Calculated properties

Within r²SCAN, CaCeEuYBi2Au2O12 (#1) (remark: the magnetic order is undecided) is found to have a largest atomic moment of 6.06 μB, a magnetisation of 0.00 T and a lead of parallel spins over the best other order of -2 meV per magnetic atom.